Calculated properties

mBEEF run on Ag2 Al1 (space group Cm), (010) slab, 8.7-Å-thick slab (remark: doubtful: it includes the strain energy of another functional's geometry) finished: surface energy σ = 0.94 J m⁻²
SevenNet-0 (machine-learned potential) run on Fe6SiGe2 (space group P-62m), (10-10) surface, 16.7 Å film finished: surface energy σ = 1.46 J m⁻²
PBEsol run on As1 In6 N5 (space group Cm), neutral vacant In site (site 1 of 4), 36-atom supercell, referenced to the pure elements finished: E_f = 2.23 eV
r2SCAN run on antiperovskite Ca3GeN, neutral Ge-on-N antisite defect, cell size N_atoms = 35 finished: average outward breathing displacement of the defect's nearest neighbours = 0.278 Å, maximum change in position of a host atom = 0.279 Å